First-principles data

1. (103)[010] symmetric tilt grain boundary in C11b MoSi2, boundary-normal tension at 0 K under lateral constraint, 36-site bicrystal cell (narrowest 3.2 Å across), GB-to-GB distance 12 Å: r2SCAN (remark: not checked against measurements) σ_ideal/σ_ideal,bulk − 1, bulk pulled the same way in its primitive cell -17.0 %
2. the (30-31)[1-210] symmetric tilt grain boundary in hcp Ru, pulled along its normal at 0 K with the lateral lattice held, 60-site bicrystal 2.7 Å across at its narrowest with boundaries 12 Å apart: PBEsol (remark: not checked against measurements; a lower structure of the boundary may exist; the cell's two boundaries interact) σ_ideal/σ_ideal,bulk − 1, bulk pulled the same way in its primitive cell -36.4 %